{"formula": "Tl2InGaTe4", "sg": "P4/nbm, #125", "case": "temperature: 600, bands: hse06, carriers: electrons, doping: 19", "xc": "AMSET without the carriers' screening of phonons (r²SCAN's bands fitted to HSE06's, with spin-orbit coupling)", "AMSET-predicted Seebeck coefficient α at 600 K for 10¹⁹ cm⁻³ electron doping [μV K⁻¹]": -411, "AMSET power factor at 600 K and optimal electron doping [μW/(cm K²)]": 18.5, "(S²σ)_max along the best-performing axis (n-type, T = 600 K, AMSET) [μW/(cm K²)]": 24.7, "thermoelectric power factor (PF) anisotropy ratio, best/worst axis, with electron doping optimised for the best axis (AMSET, T = 600 K)": 1.6, "peak dimensionless figure of merit for electron carriers at 600 K with an assumed phonon thermal conductivity κph": 0.71}
{"formula": "BaMgCdSb2", "sg": "Pnma", "case": "temperature: 600, bands: hse06, carriers: electrons, doping: 19", "xc": "AMSET without the carriers' screening of phonons (r²SCAN's bands fitted to HSE06's, with spin-orbit coupling)", "AMSET-predicted Seebeck coefficient α at 600 K for 10¹⁹ cm⁻³ electron doping [μV K⁻¹]": -299, "AMSET power factor at 600 K and optimal electron doping [μW/(cm K²)]": 9.4, "(S²σ)_max along the best-performing axis (n-type, T = 600 K, AMSET) [μW/(cm K²)]": 21.0, "thermoelectric power factor (PF) anisotropy ratio, best/worst axis, with electron doping optimised for the best axis (AMSET, T = 600 K)": 6.5, "peak dimensionless figure of merit for electron carriers at 600 K with an assumed phonon thermal conductivity κph": 0.40}
{"formula": "Pb7Bi4Te11Se2", "sg": "C2/m, #12", "xc": "AMSET without the carriers' screening of phonons (r²SCAN's bands fitted to HSE06's, with spin-orbit coupling)", "AMSET-predicted Seebeck coefficient α at 600 K for 10¹⁹ cm⁻³ electron doping [μV K⁻¹]": -188, "intrinsic electron–polar-phonon scattering rate at 600 K [per ps]": 93.5, "fraction of electron scattering due to polar phonons in the pure crystal at 600 K [%]": 91}
{"formula": "ordered In0.5Ga0.5Te", "sg": "R3m, #160", "case": "temperature: 600, bands: hse06, carriers: electrons, doping: 19", "xc": "AMSET without the carriers' screening of phonons (r²SCAN's bands fitted to HSE06's, with spin-orbit coupling)", "AMSET-predicted Seebeck coefficient α at 600 K for 10¹⁹ cm⁻³ electron doping [μV K⁻¹]": -393, "AMSET power factor at 600 K and optimal electron doping [μW/(cm K²)]": 41.8, "(S²σ)_max along the best-performing axis (n-type, T = 600 K, AMSET) [μW/(cm K²)]": 50.1, "thermoelectric power factor (PF) anisotropy ratio, best/worst axis, with electron doping optimised for the best axis (AMSET, T = 600 K)": 2.0, "peak dimensionless figure of merit for electron carriers at 600 K with an assumed phonon thermal conductivity κph": 1.27}
{"formula": "Pb2SnGeTe4", "sg": "Cm", "case": "temperature: 600, bands: hse06, carriers: electrons, doping: 19", "xc": "AMSET without the carriers' screening of phonons (r²SCAN's bands fitted to HSE06's, with spin-orbit coupling)", "AMSET-predicted Seebeck coefficient α at 600 K for 10¹⁹ cm⁻³ electron doping [μV K⁻¹]": -251}
{"formula": "CsNa2Sn3Sb3", "sg": "P3m1", "case": "temperature: 600, bands: hse06, carriers: electrons, doping: 19", "xc": "AMSET without the carriers' screening of phonons (r²SCAN's bands fitted to HSE06's, with spin-orbit coupling)", "AMSET-predicted Seebeck coefficient α at 600 K for 10¹⁹ cm⁻³ electron doping [μV K⁻¹]": -316, "AMSET power factor at 600 K and optimal electron doping [μW/(cm K²)]": 36.6, "(S²σ)_max along the best-performing axis (n-type, T = 600 K, AMSET) [μW/(cm K²)]": 46.6, "thermoelectric power factor (PF) anisotropy ratio, best/worst axis, with electron doping optimised for the best axis (AMSET, T = 600 K)": 2.9, "peak dimensionless figure of merit for electron carriers at 600 K with an assumed phonon thermal conductivity κph": 1.20}
{"formula": "Sb2Se3 (antimony(III) selenide)", "sg": "C2/m, #12", "case": "temperature: 600, bands: hse06, carriers: electrons, doping: 19", "xc": "AMSET without the carriers' screening of phonons (r²SCAN's bands fitted to HSE06's, with spin-orbit coupling)", "AMSET-predicted Seebeck coefficient α at 600 K for 10¹⁹ cm⁻³ electron doping [μV K⁻¹]": -308, "AMSET power factor at 600 K and optimal electron doping [μW/(cm K²)]": 21.3, "(S²σ)_max along the best-performing axis (n-type, T = 600 K, AMSET) [μW/(cm K²)]": 35.9, "thermoelectric power factor (PF) anisotropy ratio, best/worst axis, with electron doping optimised for the best axis (AMSET, T = 600 K)": 2.8, "peak dimensionless figure of merit for electron carriers at 600 K with an assumed phonon thermal conductivity κph": 0.69}
{"formula": "Hg2W3MoSe8", "sg": "P-3m1", "case": "temperature: 600, carriers: electrons, doping: 19", "xc": "AMSET, without screening, in r²SCAN with spin-orbit coupling", "AMSET-predicted Seebeck coefficient α at 600 K for 10¹⁹ cm⁻³ electron doping [μV K⁻¹]": -463}